First-principles data

At the r2SCAN+U level, Nb2VO5 [P1] shows a site magnetic moment (max.) of 2.04 μB, a magnetization of 0.00 T and an E(lowest non-FM order) − E(FM) of -31.2 meV per magnetic atom. At the r2SCAN+U level, TaMoO4 [P-421m] shows a site magnetic moment (max.) of 1.72 μB, a magnetization of 0.00 T and an E(lowest non-FM order) − E(FM) of -8.1 meV per magnetic atom.